CoCp(CO)2 adsorbed on Si-terminated CoSi2(111) precovered with 6.1 I per nm² (in-plane cell area 1.49 nm²) was studied in RPBE//rev-vdW-DF2 (remark: the same calculation in rev-vdW-DF2 missed its lab check on clean surfaces; the search may have missed a lower arrangement of the layer), where its ΔE_ads (negative for stable adsorption) equals 0.17 eV.
CF4 adsorbed on bare AlN(10-10) (coverage 1.08 per nm², intact) was studied in r2SCAN+rVV10 (remark: not checked against measurements), where its binding energy to the surface (negative if bound) equals -0.38 eV.
Within optB88-vdW//rev-vdW-DF2, SiH4 adsorbed on Si-terminated tetragonal MoSi2(112) precovered with 3.6 (Cp) per nm² (in-plane cell area 1.65 nm²) (remark: the same calculation in rev-vdW-DF2 missed its lab check on clean surfaces; the search may have missed a lower arrangement of the layer) is found to have a ΔE_ads (negative for stable adsorption) of -0.30 eV.
SiBr3Cl adsorbed on Si-terminated HfSi(210) (axes b < c < a) was studied in RPBE//rev-vdW-DF2 (remark: the same calculation in rev-vdW-DF2 missed its lab check), where its ΔE_ads (negative for stable adsorption) equals 0.12 eV and its formation energy referenced to gas-phase HCl, SiH4, HBr and H2 equals -2.53 eV.
Within r2SCAN+rVV10, OH on clean anatase TiO2(001) (molecular adsorption, coverage 0.78 nm⁻²) (remark: not checked against measurements; the real surface's reconstruction is left out; the surface is metastable, as it has a lower form; a bond of the surface opens) is found to have a binding energy to the surface (negative if bound) of -2.43 eV.
Within rev-vdW-DF2, CH3NC(CH3)NCH2 adspecies on the Al termination of NiAl(100) (remark: this method missed its lab check) is found to have a ΔE_ads (negative for stable adsorption) of -4.25 eV and a formation energy E_f with respect to gaseous CH4, NH3 and H2 of 1.89 eV.
SrO-terminated tetragonal SrTiO3(001), hydroxylated with 3.3 two-Sr-bridging OH and 3.3 lattice OH per nm², with O2 adsorbed (molecular adsorption, coverage 0.83 nm⁻²) was studied in ωB97M-V//r2SCAN+rVV10 (remark: not checked against measurements; the real surface's reconstruction is left out; the surface is metastable, as it has a lower form), where its binding energy to the surface (negative if bound) equals -0.19 eV.
SiMe3(NMe2) adsorbed on amorphous Ta2O5 with 4.7 OH per nm² (molecular adsorption, coverage 0.79 nm⁻²) was studied in r2SCAN+rVV10 (remark: not checked against measurements; one small patch, and a learned potential made the glass; the surface is metastable, as it has a lower form; at best metastable, as a reacted form is lower in r2SCAN+rVV10), where its binding energy to the surface (negative if bound) equals -1.34 eV.
GaMe3 adsorbed on hydroxylated monoclinic ZrO2(-111), with 2.3 terminal OH, 2.3 bridging OH and 2.3 H2O per nm² (molecular adsorption, coverage 0.75 nm⁻²) was studied in r2SCAN+rVV10 (remark: not checked against measurements; a bond of the surface opens), where its binding energy to the surface (negative if bound) equals -1.13 eV.
Within optB88-vdW//rev-vdW-DF2, 1,3-C6H8 on CO-precovered Mo(110) (10.7 nm⁻²) (1.12 nm² cell, chd: 1,3-cyclohexadiene) (remark: the same calculation in rev-vdW-DF2 missed its lab check on clean surfaces) is found to have a ΔE_ads (negative for stable adsorption) of -0.71 eV.
Within rev-vdW-DF2, HCl adsorbed on Si-terminated NbSi2(10-12) precovered with 13.7 F per nm² (in-plane cell area 1.53 nm²) (remark: this method missed its lab check on clean surfaces; the surface itself rearranges; may include a further rebuilding of the surface) is found to have a ΔE_ads (negative for stable adsorption) of -0.27 eV and a change in adsorbate binding energy from the clean surface (positive = weakened, negative = strengthened) of -0.04 eV.
Cp2Ru on the bare (100) surface of NiO (molecular adsorption, coverage 0.73 nm⁻²) was studied in RPBE-D3//r2SCAN+rVV10 (remark: not checked against measurements; no Hubbard U), where its binding energy to the surface (negative if bound) equals -0.70 eV.
Within rev-vdW-DF2, N2H4 adsorbate on Ru(0001) predosed with 1.3 hfac per square nanometre (1.59 nm² cell, hfac: hexafluoroacetylacetonate) (remark: this method missed its lab check on clean surfaces) is found to have a ΔE_ads (negative for stable adsorption) of -2.49 eV.
SiH2I2 on Si-terminated PtSi(011) (cell axes b < a < c) pre-covered with 15.8 Si/nm² (in-plane cell area 1.58 nm²) was studied in optB88-vdW//rev-vdW-DF2 (remark: the same calculation in rev-vdW-DF2 missed its lab check on clean surfaces; the search may have missed a lower arrangement of the layer), where its ΔE_ads (negative for stable adsorption) equals -0.74 eV.
HfCp(NMe2)3 adsorbed on GaN(0001), with OH on three in four of the top Ga atoms and H2O on the rest (molecular adsorption, coverage 0.95 nm⁻²) was studied in ωB97M-V//r2SCAN+rVV10 (remark: not checked against measurements; the slab has an unscreened polarization field; the surface is metastable, as it has a lower form), where its binding energy to the surface (negative if bound) equals -0.86 eV.
Within RPBE-D3//r2SCAN+rVV10, Ta(NtBu)(NEt2)3 adsorbed on chlorinated monoclinic HfO2(-111), with 2.3 terminal Cl and 6.9 bridging Cl per nm² (molecular adsorption, coverage 0.57 nm⁻²) (remark: not checked against measurements) is found to have a binding energy to the surface (negative if bound) of -0.97 eV.
SiF4 on Si-terminated IrSi(011) (cell axes b < a < c) pre-covered with 15.3 Si/nm² (in-plane cell area 1.57 nm²) was studied in r2SCAN+rVV10//rev-vdW-DF2 (remark: the same calculation in rev-vdW-DF2 missed its lab check on clean surfaces; the layer is metastable), where its ΔE_ads (negative for stable adsorption) equals -0.29 eV and its change in adsorbate binding energy from the clean surface (positive = weakened, negative = strengthened) equals 0.04 eV.
Within ωB97M-V//r2SCAN+rVV10, N2H4 on alpha-cristobalite SiO2(101) bearing 4.9 surface F per nm² (molecular adsorption, coverage 0.61 nm⁻²) (remark: not checked against measurements) is found to have a binding energy to the surface (negative if bound) of -0.54 eV.
Within HSE06-D3//r2SCAN+rVV10, Mo(CO)6 adsorbed on Si0.5Ge0.5(100), with OH on each dimer's Si and H on its Ge, on alternate sides of the row (coverage 0.82 per nm², intact) (remark: not checked against measurements; one random arrangement of the alloy) is found to have a binding energy to the surface (negative if bound) of -0.69 eV.
Within RPBE//rev-vdW-DF2, Al(N(CH3)2)3 adsorbed on Al/Sc-terminated Al3Sc(111) precovered with 2.0 Me-amd per nm² (2.03 nm² cell, Me-amd: N,N'-dimethylacetamidinate) (remark: the same calculation in rev-vdW-DF2 missed its lab check on clean surfaces) is found to have a ΔE_ads (negative for stable adsorption) of 1.24 eV and a change in adsorbate binding energy from the clean surface (positive = weakened, negative = strengthened) of 1.56 eV.
Within rev-vdW-DF2, atomic Cl coadsorbed with a pre-existing O adlayer (8.9 atoms nm⁻²) on Si-terminated Mo3Si(110) (in-plane cell area 1.35 nm²) (remark: this method missed its lab check on clean surfaces; the surface itself rearranges; the layer has a lower arrangement that the search missed) is found to have a ΔE_ads (negative for stable adsorption) of -3.59 eV.
Within r2SCAN+rVV10, Si2Cl6 adsorbed on a free monolayer of WSe2 (coverage 0.66 per nm², intact) (remark: not checked against measurements) is found to have a binding energy to the surface (negative if bound) of -0.47 eV.
Within RPBE-D3//r2SCAN+rVV10, SiMe3(NMe2) adsorbed on InP(100)-(2×2), ending in P dimers with one H each (molecular adsorption, coverage 0.72 nm⁻²) (remark: not checked against measurements) is found to have a binding energy to the surface (negative if bound) of -0.65 eV.
an adsorbed F atom on Si-terminated tetragonal WSi2(112) in the presence of preadsorbed Cl (4.8 atoms nm⁻²) (in-plane cell area 1.24 nm²) was studied in RPBE//rev-vdW-DF2 (remark: the same calculation in rev-vdW-DF2 missed its lab check on clean surfaces; the surface itself rearranges; the layer rearranges into a higher form than its reference, and a lower one may exist), where its ΔE_ads (negative for stable adsorption) equals -4.17 eV and its change in adsorbate binding energy from the clean surface (positive = weakened, negative = strengthened) equals 1.09 eV.
Within rev-vdW-DF2//r2SCAN+rVV10, adsorption structure of SiF4 on bare, non-hydroxylated β-Ga2O3(010) (molecular adsorption, coverage 0.73 nm⁻²) (remark: not checked against measurements; the surface is metastable, as it has a lower form; at best metastable, as a reacted form is lower in r2SCAN+rVV10) is found to have a binding energy to the surface (negative if bound) of -1.68 eV.
CuI adsorbed on Al-terminated θ-CuAl2(001) precovered with 6.2 C2H5 per nm² (1.46 nm² cell) was studied in r2SCAN+rVV10//rev-vdW-DF2 (remark: the same calculation in rev-vdW-DF2 missed its lab check on clean surfaces; the surface itself rearranges; the layer rearranges into a higher form than its reference, and a lower one may exist; the layer has a lower arrangement that the search missed), where its ΔE_ads (negative for stable adsorption) equals -2.97 eV and its change in adsorbate binding energy from the clean surface (positive = weakened, negative = strengthened) equals 0.54 eV.
NH3 adsorbed on Ir(211) precovered with 14.6 F per nm² (1.09 nm² cell) was studied in optB88-vdW//rev-vdW-DF2 (remark: the same calculation in rev-vdW-DF2 missed its lab check on clean surfaces; the layer has a lower arrangement that the search missed), where its ΔE_ads (negative for stable adsorption) equals -2.77 eV.
SiF4 adsorbed on Cl-terminated Si(111), with one Cl on each top Si atom (molecular adsorption, coverage 0.87 nm⁻²) was studied in RPBE-D3//r2SCAN+rVV10 (remark: not checked against measurements), where its binding energy to the surface (negative if bound) equals -0.15 eV.
Within RPBE-D3//r2SCAN+rVV10, NH2 adsorbed on a clean 4H-SiC (11-20) slab (molecular adsorption, coverage 0.93 nm⁻²) (remark: the same calculation in r2SCAN+rVV10 missed its lab check) is found to have a binding energy to the surface (negative if bound) of -3.19 eV.
Within RPBE//rev-vdW-DF2, Ni(EtCp)2 adsorbed on Ni/Si-terminated NiSi(111) precovered with 2.6 H per nm² (in-plane cell area 1.54 nm²) (remark: the same calculation in rev-vdW-DF2 missed its lab check on clean surfaces) is found to have a ΔE_ads (negative for stable adsorption) of -0.18 eV and a change in adsorbate binding energy from the clean surface (positive = weakened, negative = strengthened) of 0.41 eV.
Within ωB97M-V//r2SCAN+rVV10, GaMe3 adsorbed on bare rutile GeO2(110) (coverage 0.93 per nm², intact) (remark: not checked against measurements; depends on the slab's thickness; at best metastable, as a reacted form is lower in r2SCAN+rVV10) is found to have a binding energy to the surface (negative if bound) of -0.91 eV.
Within r2SCAN+rVV10, N2H4 adsorbed on bare Cu(100) (coverage 0.99 per nm², intact) (remark: this method missed its lab check) is found to have a binding energy to the surface (negative if bound) of -1.23 eV.